DFT results

Formula; System; Functional; Remark; Result
amorphous InGaZnO4 surface at a coverage of 6.9 OH per nm²; "N atom (in C4H12N2Sn; bonded to 2 C and Sn; one of 2 alike) of the adsorbed product of the step O-H* + O-Sn(NMe2)3* → (O)2Sn(NMe2)2* + HNMe2 (earlier: Sn(NMe2)4 binds at O-H and loses NMe2 as HNMe2), θ = 0.86 nm⁻²"; PBEsol ΔSCF on r²SCAN+rVV10 geometries; "its lab check passed, but had no case like this; one small patch, and a learned potential made the glass; the surface is metastable, as it has a lower form; the product may have lower forms"; N 1s binding energy (referenced to the vacuum level of the adsorbate-free surface, calibrated to one measured line) 402.54 eV
bare AlN(10-10); "N atom (in C8H24N4Ta; bonded to 2 C and Ta; one of 2 alike) of reacted Ta(NMe2)5 (split into C8H24N4Ta (on Al and N) and C2H6N (on Al)), coverage 0.59 per nm²"; r²SCAN ΔSCF on r²SCAN+rVV10 geometries; "its lab check passed, but had no case like this; other products may be lower"; "N 1s binding energy (referenced to the vacuum level of the adsorbate-free surface, calibrated to one measured line) 404.40 eV; EB(N 1s) − EB(substrate N 1s) 3.29 eV; initial-state component of the N 1s binding energy shift with respect to the substrate line 3.17 eV; N 1s XPS shift due to final-state effects, measured from the substrate's own peak 0.12 eV"
α-cristobalite SiO2(101) with 4.9 single silanols per nm²; "N atom (in C7H17HfN2O2; bonded to 2 C and Hf; one of 2 alike) of the adsorbed product of the step O-Hf(NEtMe)3* + HCOOH → O-Hf(NEtMe)2(O2CH)* + HNEtMe (earlier: Hf(NEtMe)4 binds at O-H and loses NEtMe as HNEtMe), coverage 0.61 per nm²"; r²SCAN ΔSCF on r²SCAN+rVV10 geometries; "its lab check passed, but had no case like this; the product may have lower forms"; N 1s binding energy (referenced to the vacuum level of the adsorbate-free surface, calibrated to one measured line) 403.29 eV
bare monoclinic ZrO2(-111); N atom (bonded to N) of intact adsorbed N2O, coverage 0.75 per nm²; PBEsol ΔSCF on r²SCAN+rVV10 geometries; "its lab check passed, but had no case like this; less sure, as electrons probably drifted into a level that the hole pulls down"; N 1s binding energy (referenced to the vacuum level of the adsorbate-free surface, calibrated to one measured line) 407.20 eV